{"formula": "Pd2Ni3GeSi3", "sg": "Amm2", "xc": "vdW-DF2", "volume per atom [Å³/atom]": 15}